{"compound": "GaAl2As3", "space_group": "#156", "method": "GGA-PBEsol", "atomic volume [A^3/atom]": 22.8}
{"compound": "ordered Mg0.5Zn0.5Te", "space_group": "#160", "method": "GGA-PBEsol", "atomic volume [A^3/atom]": 30.5}